DFT results

Within DFT (PBEsol), Hf₃TiSn₂B₄ [P3m1] is found to have a volumetric mass density of 10.33 g/cm3 and a DOS at the Fermi level of 0.23 per eV per atom. MgMoN2 [P63/mmc] was studied in r2SCAN meta-GGA, where its volumetric mass density equals 6.34 g/cm3 and its signed distance to the hull of all other phases (positive above) equals -211 meV per atom. Within r2SCAN meta-GGA, Sr₂BiSbO₆ [R-3] is found to have a volumetric mass density of 6.75 g/cm3, a signed distance to the hull of all other phases (positive above) of 19 meV per atom and an atomization energy per atom of 4.77 eV per atom. YRu₂B₂ [P6₂22] was studied in r2SCAN meta-GGA, where its volumetric mass density equals 7.21 g/cm3, its signed distance to the hull of all other phases (positive above) equals 78 meV per atom, its atomization energy per atom equals 6.36 eV per atom and its DOS at the Fermi level equals 0.43 per eV per atom.